Computed values

SrNb4O11 in P6322 was studied in r2SCAN, where its band-gap shift per unit pressure equals 19.2 meV/GPa, its calculated band-gap deformation potential dE_g/d ln V equals -3.34 eV, its calculated change in the smallest direct energy gap per unit volumetric strain equals -3.32 eV and its bulk modulus equals 173 GPa.
CaAgUSe4 in No. 74 was studied in r2SCAN+rVV10, where its volume per atom equals 28.3 A^3/atom.
Within r2SCAN, Ca9B2C4Cl8 in Cmcm is found to have an E_hull of 0.0 meV/atom, an energy of cohesion of 4.76 eV/atom and a ρ of 2.52 g/cm^3.
Within r2SCAN shifted to the HSE06 gap, rubidium hypophosphite (RbH2PO2) in No. 62 is found to have a long-wavelength refractive index of 1.53, an ion-clamped dielectric constant of 2.35, an optical constant n at 589 nm of 1.55, an optical anisotropy Δn in the long-wavelength limit of 0.043, a refractive-index anisotropy at 589 nm of 0.044 and an Abbe number (νd) of 60.
Within r2SCAN+rVV10, C9H11MnN9O2 in No. 15 is found to have a band-gap shift per unit pressure of -36.3 meV/GPa, a calculated band-gap deformation potential dE_g/d ln V of 0.62 eV, a calculated change in the smallest direct energy gap per unit volumetric strain of 0.56 eV, a normalized volume derivative of the magnetic moment, (V/M)(dM/dV) of -0.01 and a bulk modulus of 17.2 GPa.
Within r2SCAN, MoAl3 in No. 12 is found to have an imaginary dielectric function ε2 (interband only) at 0.5 eV of 5.2, an imaginary dielectric function ε2 (interband only) at 0.75 eV of 9.2, an imaginary dielectric function ε2 (interband only) at 1 eV of 14, an imaginary dielectric function ε2 (interband only) at 1.25 eV of 14, an imaginary dielectric function ε2 (interband only) at 1.5 eV of 17 and an imaginary dielectric function ε2 (interband only) at 2 eV of 20.
Within r2SCAN, Ni5GaAl2 in No. 65 (remark: metallic, and in good metals electrons carry most of the heat) is found to have a K/G of 2.26, a longitudinal acoustic velocity of 6.28 km/s, a vt of 3.31 km/s, a mean sound velocity vm of 3.70 km/s, a Debye temperature of 490 K and a minimum lattice thermal conductivity κ_min of 1.4 W m⁻¹ K⁻¹.
Within r2SCAN, Rh2CrSi in No. 63 is found to have an electric field gradient (EFG) Vzz at rhodium nuclei of 1.28 ×10²¹ V/m², a η of the EFG at Rh of 0.42, an electric field gradient (EFG) Vzz at chromium nuclei of 1.06 ×10²¹ V/m², a η of the EFG at Cr of 0.84, a magnitude of CQ(Cr) of 3.84 MHz and a highest zero-field quadrupole resonance frequency of the Cr nuclei of 2.14 MHz.
Within r2SCAN+rVV10, C8H24N7Ta in No. 12 is found to have an electron DOS effective mass of 14 m_0, an effective density of states in the conduction band at 300 K of 1.4e+21 cm^-3, a splitting between the lowest and second-lowest conduction bands of 0.45 eV, a mh* of 13 m_0, a hole DOS mass mdh of 7.5 m_0 and a NV (300 K) of 5.2e+20 cm^-3.
La2CuZnSi2 in No. 187 was studied in r2SCAN, where its spectral reflectance R(λ) at 450 nm equals 41 %, its spectral reflectance R(λ) at 550 nm equals 44 %, its spectral reflectance R(λ) at 633 nm equals 49 % and its spectral reflectance R(λ) at 650 nm equals 49 %.
YbSnI4 in P2/m was studied in r2SCAN+rVV10, where its mean atoms-in-molecules (AIM) charge on Yb equals 1.49 e, its mean atoms-in-molecules (AIM) charge on Sn equals 0.95 e and its mean atoms-in-molecules (AIM) charge on I equals -0.61 e.
Within r2SCAN, AgAuIn in I4mm is found to have a nearest-neighbour Ag–In distance of 2.86 Å and a nearest-neighbour Au–In distance of 2.89 Å.
Within r2SCAN+rVV10, ZnGa2Br8 in No. 12 is found to have a Br 4p-band center vs. VBM (occupied states) of -1.53 eV.
Within r2SCAN+rVV10 shifted to the HSE06 gap, Cs2Ag2PuSe4 in No. 12 is found to have a long-wavelength refractive index of 2.71, an ion-clamped dielectric constant of 7.34, an optical constant n at 589 nm of 2.46, an optical anisotropy Δn in the long-wavelength limit of 0.563, a refractive-index anisotropy at 589 nm of 0.190 and a direct absorption onset at α = 1 μm⁻¹ of 1.14 eV.
Fe6RhPt in No. 123 was studied in r2SCAN, where its intraband plasma frequency equals 5.38 eV, its RMS Fermi velocity equals 5.56 ×10⁵ m/s, its resistivity–mean free path product (ρλ) equals 13.1 ×10⁻¹⁶ Ω m², its ωp,min equals 5.28 eV, its largest intraband plasma frequency equals 5.43 eV and its ρ0λ along the best axis equals 11.9 ×10⁻¹⁶ Ω m².
La2Pd2Cu15 in R-3m was studied in r2SCAN, where its La 5d partial density of states at the Fermi level per eV per La atom equals 0.59, its La 4f partial density of states at the Fermi level per eV per La atom equals 0.059, its Pd 4d partial density of states at the Fermi level per eV per Pd atom equals 0.15 and its Cu 3d partial density of states at the Fermi level per eV per Cu atom equals 0.088.
Mg2BN2Br in C2/c was studied in r2SCAN shifted to the HSE06 gap, where its long-wavelength refractive index equals 1.86, its ion-clamped dielectric constant equals 3.48, its optical constant n at 589 nm equals 1.90, its optical anisotropy Δn in the long-wavelength limit equals 0.213, its refractive-index anisotropy at 589 nm equals 0.227 and its Abbe number (νd) equals 36.
MnInSn2Se5 in No. 36 was studied in r2SCAN+rVV10, where its formation energy equals -0.56 eV/atom.
Within r2SCAN, La8NiGa2 in C2/m is found to have a bare intraband plasma frequency ħω_p of 2.19 eV, a minimum Drude plasma frequency over polarization directions of 1.87 eV, a lowest plasmon frequency of 10.64 eV, a plasmonic quality factor −ε1/ε2 at 633 nm of 0.28, a solar absorptance at zero transmittance of 35 % and a visible light transmittance of a 10 nm film of 18 %.
Ti3Fe8Si in No. 160 was studied in r2SCAN, where its electric field gradient (EFG) Vzz at silicon nuclei equals -0.38 ×10²¹ V/m² and its η of the EFG at Si equals 0.00.
C11H6F5NO2 in P-1 was studied in r2SCAN+rVV10, where its formation energy equals -0.62 eV/atom.
Within r2SCAN, UPTe in I4/mmm is found to have a nearest-neighbour U–P distance of 2.81 Å and a nearest-neighbour U–Te distance of 3.18 Å.
Within r2SCAN, Y2TaRh4Ge3 in P-4m2 is found to have an incompressibility of 158 GPa.
Hf4O in No. 43 was studied in r2SCAN, where its colour parameter L* equals 78, its a* (CIELAB colour) equals 0.00, its b* (CIELAB color) equals 0.00 and its CIELAB chroma C* equals 0.00.
HfCrGa2 in No. 62 was studied in r2SCAN, where its per-atom electron population of the occupied Ga(4p) states equals 2.3 and its centroid of the occupied Ga 4p PDOS (EF = 0) equals -3.12 eV.
C11H17N5O in No. 2 was studied in r2SCAN+rVV10, where its electric field gradient (EFG) Vzz at oxygen nuclei equals -13.2 ×10²¹ V/m², its η of the EFG at O equals 0.48, its magnitude of CQ(O) equals 8.18 MHz and its highest zero-field quadrupole resonance frequency of the O nuclei equals 2.36 MHz.
Zr4VSe8 in No. 12 was studied in HSE06, where its calculated energy band gap equals 0.00 eV.
MgRuTeO6 in No. 102 was studied in r2SCAN, where its shear modulus equals 107 GPa, its tensile modulus equals 272 GPa, its Poisson's ratio ν equals 0.27, its ρ equals 5.95 g/cm^3, its bulk modulus equals 195 GPa and its universal elastic anisotropy index equals 1.3.
Within r2SCAN, Zr2Ti4C3S3 in No. 15 is found to have a formation energy of -1.43 eV/atom.
Within r2SCAN, PtRhO2 in No. 166 is found to have a shear modulus of 71.0 GPa, a tensile modulus of 193 GPa, a Poisson's ratio ν of 0.36, a ρ of 11.5 g/cm^3, a bulk modulus of 211 GPa and a universal elastic anisotropy index of 0.98.
ordered Cs1.5Na0.5Re3C3N3Se4 in No. 31 was studied in r2SCAN, where its electron effective mass along [010] equals 2.2 m_0, its me* along c equals 7.4 m_0 and its electron effective mass along [100] equals 12 m_0.
Within r2SCAN shifted to the HSE06 gap + SOC, BaPb2F6 in No. 12 is found to have a direct absorption onset at α = 1 μm⁻¹ of 4.92 eV, a calculated onset energy in excess of the band gap Eg of 0.11 eV, a direct absorption onset at α = 10 μm⁻¹ of 5.18 eV, a direct-transition absorption coefficient α(589 nm) of 0.00 per μm and an ideal solar cell efficiency η (thickness L = 0.5 μm, direct absorption) of 0.0 %.